| Formula | Symmetry | Theory | Atomic volume [Å³/atom] |
|---|---|---|---|
| cubic La4Sb3As | Pm-3m, #221 | r2SCAN+rVV10 | 33.5 |